DFT results

[DFT-r2SCAN] CuGe2P3 in Cc: density = 4.37 g/cm³, energy above competing phases = -37 meV/atom, cohesive energy = 3.78 eV/atom; vs measured: CuGe2P3 (phase not stated): density = 4.318 g/cm³
[r2SCANh] RaCu16Hg7Ge8S32 in P-42m: density = 5.46 g/cm³, energy above competing phases = 21 meV/atom
[DFT-r2SCAN] tristrontium silicate (Sr3SiO5) in I4/mcm: density = 4.83 g/cm³, cohesive energy = 5.89 eV/atom
[DFT-r2SCAN] BeSi3As2 in Cmc2_1: density = 3.47 g/cm³, cohesive energy = 4.10 eV/atom